{"formula": "CoH(PF3)4* dissociation to Co(PF3)4* and H* on the Co/Si-terminated CoSi(100) surface at a preadsorbed I coverage of 3.8 nm⁻²", "case": "1.56 nm² cell", "xc": "r2SCAN+rVV10//rev-vdW-DF2", "remark": "the same calculation in rev-vdW-DF2 missed its lab check on clean surfaces' barriers; the search may have missed a lower arrangement of the layer; the slab's lower magnetic state isn't used; the clean surface's value is doubtful", "difference in gas-referenced transition-state energy between the covered and clean surfaces (covered − clean) [eV]": 0.43}
{"formula": "amorphous phase of In-Ga-Zn-O with 2:1:2 cation stoichiometry", "case": "O atom (bonded to 2 In and 2 Zn; 3.59 Å from the defect) at an O vacancy (charge +2; the missing O was bonded to 2 In and 1 Zn; nearest metals In at 1.7 Å, In at 2.4 Å, Zn at 2.8 Å, Ga at 3.1 Å and Zn at 3.5 Å)", "xc": "DFT (r2SCAN)", "remark": "not checked against measurements; a learned potential made the glass; without the cell's charged background, about 0.2 eV higher per unit of positive charge; with the core hole its sign may differ", "O 1s BE shift (initial state only) vs. mean O BE of the defect-free film [eV]": -0.13, "defect-induced initial-state shift in the O 1s binding energy of the same atom [eV]": 0.14}